Calculated properties

DFT-r2SCAN gives dhcp cobalt a color coordinate L* of 85, an a* of 0.00, a CIELAB b* of 0.00 and a chroma in the CIE L*a*b* colour space of 0.00.